Computed values

When ordered Al0.25In0.75P [Cm, no. 8] is calculated with r²SCAN, the mass per unit volume is 4.232 g/cm3, the nearest-neighbor distance averaged over all atoms is 2.461 angstrom, the lattice parameter a is 15.18 angstrom, the b lattice parameter is 4.086 angstrom, the c-axis length is 7.077 angstrom and the interaxial angle β in the conventional cell is 117.7 deg.